Calculated properties

Within RPBE ΔSCF on r²SCAN+rVV10 geometries, a surface Cu atom (bonded to H and 9 Cu, and to Al of the adsorbate; 0.1 Å above the adsorbate-free surface's top heavy atom; one of 2 alike) beside reacted AlH3(NEtMe2) (split into C4H13AlN (on Cu) and H (on Cu)) on bare Cu(111) (coverage 1.14 per nm²) (remark: its lab check passed, but had no case like this; other products may be lower) is found to have a core-level Cu 2p3/2 binding energy (from the Fermi level, calibrated to one measured line) of 933.17 eV and a core-level Cu 2p3/2 binding-energy shift (relative to the substrate's own line) of 0.36 eV.